| crystal | space group | case | functional | theoretical band gap [eV] |
|---|---|---|---|---|
| Ge2C | P3m1 | under 4 GPa | SCAN | 0.00 |